Calculated properties

[RPBE//rev-vdW-DF2] dissociation of adsorbed HI into adsorbed H and I on Mo(110) with 10.7 preadsorbed O atoms per nm², A = 1.12 nm² (remark: not checked against measurements; the layer rearranges into a lower form than its reference; the layer has a lower arrangement that the search missed): reaction energy with each species adsorbed separately = -1.52 eV
[ωB97M-V//r²SCAN+rVV10 with a CCSD(T) cluster correction] SiOCH model surface of methylated a-SiO2 (2.8 Si-CH3/nm², 1.4 OH/nm²), reaction O-H* + butanal → O-(butanal·H)*, supercell area of 1.45 nm² (remark: not checked against measurements; one patch of a glass that a learned potential made; the slab may have a lower form): final-state energy with products adsorbed, relative to reactants at infinite separation = -0.83 eV
[RPBE//rev-vdW-DF2] *SiH2N(C(CH3)(NCH3))(CH3) → *SiHN(C(CH3)(NCH3))(CH3) + *H over Ru(0001) (remark: not checked against measurements): reaction energy with each species adsorbed separately = -0.13 eV